Computed values

dehydrated a-SiO2 surface carrying free OH groups (1.4 per nm²) alongside strained, exposed Si atoms, C atom (bonded to 2 H and 2 C; C-C 1.52 to 1.53 Å) of intact adsorbed BuOH, adsorbate coverage of 0.69 per nm²
functional: r2SCAN+rVV10
remark: one small patch, and a learned potential made the glass; the surface is metastable, as it has a lower form
min. C-H bond distance: 1.09 Å
maximum C–H bond length: 1.10 Å
Δz above the uppermost heavy atom of the adsorbate-free surface: -0.3 Å

bare Rh(111), C atom (bonded to 3 H and C; C-C 1.51 Å) of intact adsorbed acetylacetone (enol), coverage 1.01 per nm²
functional: r2SCAN+rVV10
min. C-H bond distance: 1.09 Å
maximum C–H bond length: 1.10 Å
Δz above the uppermost heavy atom of the adsorbate-free surface: 3.0 Å

distorted, bare (100) slab of cubic TaN, C atom (in C3H9Si; bonded to 3 H and Si; C-Si 1.92 Å) of reacted SiMe3Cl (split into C3H9Si (on Ta) and Cl (on Ta)), adsorbate coverage of 0.65 per nm²
functional: r2SCAN+rVV10
remark: the thin slab distorts; the surface is metastable, as it has a lower form; other products may be lower
min. C-H bond distance: 1.09 Å
maximum C–H bond length: 1.11 Å
Δz above the uppermost heavy atom of the adsorbate-free surface: 2.2 Å

Ru(0001) (clean surface), C atom (bonded to 3 H and C; one of 2 alike) of intact adsorbed acetone, adsorbate coverage of 0.99 per nm²
functional: r2SCAN+rVV10
min. C-H bond distance: 1.09 Å
maximum C–H bond length: 1.10 Å
d_C-C: 1.50 Å
Δz above the uppermost heavy atom of the adsorbate-free surface: 2.9 Å

bare RuAl(110), C atom (bonded to 3 H and Al, and to Ru of the surface) of intact adsorbed AlMe2Cl, coverage 1.00 per nm²
functional: r2SCAN+rVV10
remark: at best metastable, as a reacted form is lower
min. C-H bond distance: 1.09 Å
maximum C–H bond length: 1.12 Å
bond distance R(C–Al): 2.10 Å
length of the C-Ru bond to the substrate: 2.35 Å
Δz above the uppermost heavy atom of the adsorbate-free surface: 2.5 Å

amorphous Si3N4 with NH2 and NH surface densities of 4.3 and 4.3 nm⁻², respectively, C atom (bonded to 3 H and Al; one of 2 alike) of intact adsorbed AlMe2(OiPr), adsorbate coverage of 0.86 per nm²
functional: r2SCAN+rVV10
remark: one small patch, and a learned potential made the glass; the surface is metastable, as it has a lower form
min. C-H bond distance: 1.09 Å
maximum C–H bond length: 1.10 Å
bond distance R(C–Al): 1.97 Å
Δz above the uppermost heavy atom of the adsorbate-free surface: 2.1 Å

Ir(111)-(2×2) with 0.25 ML of O in fcc sites, C atom (in C4H10Al; bonded to 2 H, C and Al, and to Ir of the surface) of reacted AlEt3 (split into C4H10Al (on Ir and O) and C2H5 (on O)), adsorbate coverage of 0.98 per nm²
functional: r2SCAN+rVV10
remark: other products may be lower
min. C-H bond distance: 1.09 Å
maximum C–H bond length: 1.12 Å
d_C-C: 1.52 Å
bond distance R(C–Al): 2.25 Å
length of the C-Ir bond to the substrate: 2.21 Å
Δz above the uppermost heavy atom of the adsorbate-free surface: 1.2 Å

bare Mo(110), C atom (in C2H6In; bonded to 3 H and In, and to Mo of the surface) of the adsorbed product of the step InMe3 → InMe2* + Me*, coverage 0.89 per nm²
functional: r2SCAN+rVV10
remark: the product may have lower forms
min. C-H bond distance: 1.09 Å
maximum C–H bond length: 1.14 Å
bond distance R(C–In): 2.58 Å
length of the C-Mo bond to the substrate: 2.23 Å
Δz above the uppermost heavy atom of the adsorbate-free surface: 2.5 Å

clean C54 TiSi2(001) surface, C atom (bonded to 3 H and In, and to Ti of the surface) of intact adsorbed InMe3, adsorbate coverage of 0.64 per nm²
functional: r2SCAN+rVV10
remark: the thin slab distorts; the surface is metastable, as it has a lower form; at best metastable, as a reacted form is lower
min. C-H bond distance: 1.09 Å
maximum C–H bond length: 1.11 Å
bond distance R(C–In): 2.40 Å
length of the C-Ti bond to the substrate: 2.29 Å
Δz above the uppermost heavy atom of the adsorbate-free surface: 2.4 Å

bare m-HfO2(001) surface, C atom (in C3H9Si; bonded to 3 H and Si; one of 3 alike) of reacted SiMe3Cl (split into C3H9Si (on O) and Cl (on Hf)), adsorbate coverage of 0.95 per nm²
functional: r2SCAN+rVV10
remark: the surface is metastable, as it has a lower form; other products may be lower
min. C-H bond distance: 1.09 Å
maximum C–H bond length: 1.10 Å
bond distance R(C–Si): 1.87 Å
Δz above the uppermost heavy atom of the adsorbate-free surface: 2.4 Å

amorphous Al2O3 with 7.2 OH groups/nm², C atom (bonded to 3 H and N; C-N 1.46 Å) of intact adsorbed Mo(NMe2)4, adsorbate coverage of 0.90 per nm²
functional: r2SCAN+rVV10
remark: one small patch, and a learned potential made the glass; the surface is metastable, as it has a lower form; at best metastable, as a reacted form is lower
min. C-H bond distance: 1.09 Å
maximum C–H bond length: 1.10 Å
Δz above the uppermost heavy atom of the adsorbate-free surface: 0.3 Å

gaseous (dimethylamino)trimethylsilane (SiMe3(NMe2)), C atom (bonded to 3 H and N; one of 2 alike), isolated-molecule calculation
functional: r2SCAN+rVV10
min. C-H bond distance: 1.09 Å
maximum C–H bond length: 1.10 Å
bond distance R(C–N): 1.45 Å

AlN(10-10) with one OH on each surface Al atom and one H on each surface N atom, C atom (in C6H18HfN3; bonded to 3 H and N; one of 6 alike) of the adsorbed product of the step O-H* + Hf(NMe2)4 → O-Hf(NMe2)3* + HNMe2, adsorbate coverage of 1.08 per nm²
functional: r2SCAN+rVV10
remark: the surface is metastable, as it has a lower form; the product may have lower forms
min. C-H bond distance: 1.09 Å
maximum C–H bond length: 1.10 Å
bond distance R(C–N): 1.45 Å
Δz above the uppermost heavy atom of the adsorbate-free surface: 2.6 Å

bare NiAl(110), C atom (bonded to 2 H, C and Ga; C-C 1.52 Å, C-Ga 2.10 Å; one of 2 alike) of intact adsorbed GaEt3, coverage 1.08 per nm²
functional: r2SCAN+rVV10
remark: at best metastable, as a reacted form is lower
min. C-H bond distance: 1.10 Å
maximum C–H bond length: 1.11 Å
Δz above the uppermost heavy atom of the adsorbate-free surface: 2.6 Å

Al(111) (clean surface), C atom (in C6H18HfN3; bonded to 3 H and N; one of 6 alike) of the adsorbed product of the step Hf(NMe2)4 → Hf(NMe2)3* + NMe2*, adsorbate coverage of 0.91 per nm²
functional: r2SCAN+rVV10
remark: the product may have lower forms
min. C-H bond distance: 1.09 Å
maximum C–H bond length: 1.10 Å
bond distance R(C–N): 1.45 Å
Δz above the uppermost heavy atom of the adsorbate-free surface: 4.5 Å

hydroxylated (0001) slab of wurtzite ZnO (bridging OH: 5.6 nm⁻²), C atom (in C2H5Zn; bonded to 3 H and C) of the adsorbed product of the step O-H* + ZnEt2 → O-ZnEt* + C2H6, adsorbate coverage of 0.92 per nm²
functional: r2SCAN+rVV10
remark: the slab has an unscreened polarization field; the product may have lower forms
min. C-H bond distance: 1.09 Å
maximum C–H bond length: 1.10 Å
d_C-C: 1.53 Å
Δz above the uppermost heavy atom of the adsorbate-free surface: 2.1 Å